Computed values

At the HSE06 level, MgZnSe2 [R3m] (+0.8% biaxial strain in the (10-10) plane) shows a mean electron effective mass of 0.16 m_e.
At the r2SCAN level, C2Ge2PbSi3 [#115] (cell parameters taken from SnSi3C2Ge2) shows a mean distance to the nearest neighbour of 2.170 Å and a mean distance from the Pb site to its 8 nearest neighbours of 3.156 Å.
At the MACE-MPA-0 (machine-learned potential) level, Ni5RhTaW [#38] shows a shear modulus (Hill average) of 89.14 GPa, a Young's modulus (Hill average) of 236.5 GPa, a Poisson's ratio (Hill average) of 0.326, a longitudinal speed of sound in a polycrystal of 5.252 km/s, a transverse speed of sound in a polycrystal of 2.667 km/s and an elastic Debye temperature of 382.4 K.
At the PBEsol level, MoNb4Ta2 [#12] (9 GPa) shows a volume of 16.5 Å³/atom.